When the (V$_\text{C}$ + Ti$_\text{Si}$) complex in 4H-silicon carbide (space group P6$_3$mc) (hk configuration, C(h) and Si(k) sites, total magnetic moment 0 μ_B for q = +2 and 1 μ_B for q = +1) is calculated with r2SCAN + one-dimensional multiphonon theory with HSE06 coupling (remark: such values missed their lab check badly, and real capture can be far faster), the direct multiphonon capture cross-section at 300 K (hole capture at charge +1) is 6.3e-20 cm².
We ran DD-r2SCAN + one-dimensional multiphonon theory with HSE06 coupling on an Au$_\text{Hf}$ center in m-hafnium oxide (M$_{tot}$ = 1 μ_B at q = 0, M$_{tot}$ = 0 μ_B at q = -1) (remark: one charge is never the lowest (negative U); the host also self-traps holes; from an extrapolated curve; such values missed their lab check badly, and real capture can be far faster) and found that its direct multiphonon capture cross-section at 300 K (hole capture at charge -1) is 8e-15 cm².
When B on Ga's site next to a vacancy of Ga in wurtzite GaN (space group P63mc) (net spin 2 μB at charge -1 and 1 μB at charge -2) is calculated with DD-r2SCAN + one-dimensional multiphonon theory with HSE06 coupling (remark: from an extrapolated curve; other routes probably dominate; such values missed their lab check badly, and real capture can be far faster), the direct multiphonon capture cross-section at 300 K (hole capture at charge -2) is 3.8e-22 cm².
When a N$_\text{Si}$ center in beta-silicon nitride (total magnetic moment 1 μB for q = 0 and 0 μB for q = -1, metastable configuration at q = 0) is calculated with HSE06 + one-dimensional multiphonon theory (remark: from an extrapolated curve; other routes probably dominate; such values missed their lab check badly, and real capture can be far faster), the direct multiphonon capture cross-section at 300 K (hole capture at charge -1) is 3e-15 cm², the direct multiphonon capture cross-section at 150 K (hole capture at charge -1) is 5.4e-15 cm², the direct multiphonon capture cross-section at 450 K (hole capture at charge -1) is 2.7e-15 cm², the direct multiphonon capture coefficient at 300 K (hole capture at charge -1) is 3.5e-08 cm³/s and the activation energy of the capture cross-section near 300 K (hole capture at charge -1) is -0.01 eV.
When a Hg$_\text{Ga}$ center in InGaZnO$_4$ (IGZO) (space group P2/m) (no cation disorder, net spin moment per supercell 1 μB in charge state 0 and 0 μB in charge state -1) is calculated with HSE06 + one-dimensional multiphonon theory (remark: such values missed their lab check badly, and real capture can be far faster), the direct multiphonon capture cross-section at 300 K (electron capture at charge 0) is 1.2e-17 cm², the direct multiphonon capture cross-section at 150 K (electron capture at charge 0) is 3.5e-18 cm², the direct multiphonon capture cross-section at 450 K (electron capture at charge 0) is 3.7e-17 cm², the direct multiphonon capture coefficient at 300 K (electron capture at charge 0) is 2.7e-10 cm³/s and the activation energy of the capture cross-section near 300 K (electron capture at charge 0) is 0.07 eV.
When Rh on Si's site in diamond cubic Si (space group Fd-3m) (net spin 0 μB at charge +1 and 1 μB at charge 0) is calculated with HSE06 + one-dimensional multiphonon theory (remark: other routes probably dominate; such values missed their lab check badly, and real capture can be far faster), the direct multiphonon capture cross-section at 300 K (hole capture at charge 0) is 2.8e-18 cm², the direct multiphonon capture cross-section at 150 K (hole capture at charge 0) is 3.1e-20 cm², the direct multiphonon capture cross-section at 450 K (hole capture at charge 0) is 3.1e-17 cm², the direct multiphonon capture coefficient at 300 K (hole capture at charge 0) is 4.3e-11 cm³/s and the activation energy of the capture cross-section near 300 K (hole capture at charge 0) is 0.17 eV.
We ran DD-r2SCAN + one-dimensional multiphonon theory with HSE06 coupling on a Rh$_\text{Zn}$ center in ZnO (zinc oxide) (M$_{tot}$ = 1 μ_B at q = +2, M$_{tot}$ = 2 μ_B at q = +1) (remark: from an extrapolated curve; other routes probably dominate; such values missed their lab check badly, and real capture can be far faster) and found that its direct multiphonon capture cross-section at 300 K (electron capture at charge +2) is 6e-18 cm².
When a Ru$_\text{i}$ center in α-alumina (M$_{tot}$ = 1 μ_B at q = -1, M$_{tot}$ = 0 μ_B at q = -2) is calculated with HISS + one-dimensional multiphonon theory with HSE06 coupling (remark: one charge is never the lowest (negative U); such values missed their lab check badly, and real capture can be far faster), the direct multiphonon capture cross-section at 300 K (electron capture at charge -1) is 2.4e-16 cm².
When a Rh$_\text{Zr}$ center in baddeleyite (zirconia) (M$_{tot}$ = 2 μ_B at q = +1, M$_{tot}$ = 1 μ_B at q = 0) is calculated with HSE06 + one-dimensional multiphonon theory (remark: the host also self-traps holes; such values missed their lab check badly, and real capture can be far faster), the direct multiphonon capture cross-section at 300 K (hole capture at charge 0) is 1.7e-15 cm², the direct multiphonon capture cross-section at 150 K (hole capture at charge 0) is 2.2e-15 cm², the direct multiphonon capture cross-section at 450 K (hole capture at charge 0) is 1.6e-15 cm², the direct multiphonon capture coefficient at 300 K (hole capture at charge 0) is 1.1e-08 cm³/s and the activation energy of the capture cross-section near 300 K (hole capture at charge 0) is -0.01 eV.
We ran r2SCAN + one-dimensional multiphonon theory with HSE06 coupling on a V$_\text{O}$ center in α-quartz silica (total magnetic moment 1 μB for q = +1 and 0 μB for q = 0, metastable configuration at q = 0) (remark: one charge is never the lowest (negative U); other routes probably dominate; such values missed their lab check badly, and real capture can be far faster) and found that its direct multiphonon capture cross-section at 300 K (hole capture at charge 0) is 1.3e-24 cm².